DFT-r2SCAN gives In2B6N5P3 (P3m1) a formation energy per atom of -0.09 eV/atom.
DFT-r2SCAN gives CaVS₃ (Pnma, No. 62) a formation energy per atom of -1.50 eV/atom.
DFT-r2SCAN predicts that CaAgBr4 (I4/mcm) has a formation energy per atom of -1.38 eV/atom.
DFT-PBEsol predicts that Li2Al (Cmcm) has a formation energy per atom of -0.10 eV/atom.
RPA@PBEsol gives Be₅Fe (F-43m, No. 216) (spins ferromagnetic) (remark: doubtful: it includes the strain energy of another functional's geometry) a formation energy per atom of -0.07 eV/atom.
PET-OMat-S (machine-learned potential) predicts that GaInAl2N4 (C2/m) has a formation energy per atom of -0.47 eV/atom.
DFT-r2SCAN gives ZrTi₂MoN₄ (R3m, No. 160) a formation energy per atom of -1.51 eV/atom.
r2SCAN+rVV10 gives NaNCO (Cmcm, No. 63) a formation energy per atom of -0.27 eV/atom.
SCAN gives In₄N₂AsSb (P-4m2, No. 115) (remark: doubtful: it includes the strain energy of another functional's geometry) a formation energy per atom of 0.12 eV/atom.
OFR2 predicts that FePt₂Ga (I4/mmm, No. 139) (remark: doubtful: it includes the strain energy of another functional's geometry) has a formation energy per atom of -0.40 eV/atom.
DFT-r2SCAN predicts that Lu₃Rh₂Pt (P4/mmm, No. 123) has a formation energy per atom of -1.14 eV/atom.
DFT-PBEsol predicts that CoPt (Pnma, No. 62) has a formation energy per atom of -0.05 eV/atom. As measured, CoPt (P4/mmm) has a formation enthalpy of -26.8 kJ/mol (ordered).
optB86b-vdW predicts that ThBi (P63/mmc) has a formation energy per atom of -0.51 eV/atom.
PET-MAD-S 1.6 (machine-learned potential) predicts that Y₂TeS (P6₃/mmc, No. 194) has a formation energy per atom of -1.96 eV/atom.
DFT (LDA) predicts that SrAu2S2 (P-3m1) (remark: doubtful: it includes the strain energy of another functional's geometry) has a formation energy per atom of -0.76 eV/atom.
DFT-r2SCAN predicts that LaCuPO (R-3m, No. 166) has a formation energy per atom of -1.93 eV/atom.
DFT-PBEsol predicts that CoAg2CuSn4 (P3m1) has a formation energy per atom of -0.02 eV/atom.
MACE-MPA-0 (machine-learned potential) gives silver indium selenide (P1, No. 1) a formation energy per atom of -0.40 eV/atom. When AgInSe2 (I-42d) is measured, the formation enthalpy is -241.8 kJ/mol, or -0.6265 eV/atom.
PET-OMAD-S (machine-learned potential) gives Zn₃SeTe₂ (C222, No. 21) a formation energy per atom of -0.35 eV/atom.
PET-OMat-S (machine-learned potential) gives HfFe₂ (Fd-3m, No. 227) a formation energy per atom of -0.32 eV/atom.
DFT-PBEsol gives LaBiAl₂O₆ (P4/mmm, No. 123) a formation energy per atom of -2.80 eV/atom.
DFT-HSE06 predicts that InAsS2 (R-3m) (remark: doubtful: it includes the strain energy of another functional's geometry) has a formation energy per atom of -0.10 eV/atom.
MS0 predicts that Pb₃MgS₄ (Pmm2, No. 25) (remark: doubtful: it includes the strain energy of another functional's geometry) has a formation energy per atom of -0.70 eV/atom.
DFT-r2SCAN predicts that MnZnS₂ (P3m1, No. 156) (spins ferromagnetic) has a formation energy per atom of -1.01 eV/atom.
r2SCAN+rVV10 gives TeOBr4 (I4/m) a formation energy per atom of -0.49 eV/atom.
SevenNet-0 (machine-learned potential) predicts that MoN (Pm-3m) has a formation energy per atom of -0.35 eV/atom. Experiment gives MoN (phase not stated) a formation enthalpy of -17 kcal/mol.
DFT-r2SCAN gives Sc₂OsPd (P4/mmm, No. 123) a formation energy per atom of -0.79 eV/atom.
DFT (LDA) gives Ti₄Al₃ (P6/mmm, No. 191) (remark: doubtful: it includes the strain energy of another functional's geometry) a formation energy per atom of -0.36 eV/atom.
SevenNet-0 (machine-learned potential) gives InAl3As2P2 (Pm) a formation energy per atom of -0.48 eV/atom.
TM gives HfSnS₄ (C2/m, No. 12) (remark: doubtful: it includes the strain energy of another functional's geometry) a formation energy per atom of -1.06 eV/atom.
MS1 gives Ti₂Co₃NiSi₄ (C222, No. 21) (remark: doubtful: it includes the strain energy of another functional's geometry) a formation energy per atom of -0.55 eV/atom.
DFT-r2SCAN predicts that Au₂HgSiS₂Se₂ (Fmm2, No. 42) has a formation energy per atom of -0.21 eV/atom.